First-principles data

monoclinic BiGe2Sc3Te8 (Pm, no. 6)
functional: r²SCAN+rVV10
mean distance between the scandium site and the 6 closest atoms: 2.948 Å

monoclinic CuS2Sc4Se (P2/m, no. 10)
functional: r2SCAN
mean distance between the scandium site and the 6 closest atoms: 2.655 Å

monoclinic Lu5N6Sc (C2/m, no. 12)
functional: PBEsol
mean distance between the scandium site and the 6 closest atoms: 2.302 Å